Calculated properties

[HSE06+rVV10 on r²SCAN+rVV10 geometries] Mo single atom on defective free-standing 1H-WSe2 monolayer with a seven-atom vacancy (1 W + its 6 Se neighbours), where it lands, in a periodic sheet of 74 atoms: energy of the highest occupied state referenced to the atom-side vacuum level = -5.45 eV, lowest unoccupied eigenvalue aligned to the electrostatic vacuum potential on the atom's side = -4.77 eV
[transition-state theory on optB88-vdW//r²SCAN+rVV10] bare Ru(0001), tricarbonyl(trimethylenemethane)ruthenium adsorbed on a full inhibitor layer of benzaldehyde (bound by benzaldehyde → C7H5O* + ½ H2; 2.5 per nm²), less one molecule per cell,, 1.57 nm² cell (remark: not checked against measurements; it binds more strongly between the inhibitors; with estimated vibrations): Arrhenius activation energy E_a,des for desorption of the intact molecule, T = 250 °C = 0.75 eV, log10(k_des/s⁻¹) for molecular desorption at 150 °C = 8.6, log10(k_des/s⁻¹) for molecular desorption at 250 °C = 10.3, log10(k_des/s⁻¹) for molecular desorption at 350 °C = 11.5